r2SCAN+rVV10 run on PtSeS (#156) finished: density = 8.55 g/cm³, energy above competing phases = 11 meV/atom, cohesive energy = 4.40 eV/atom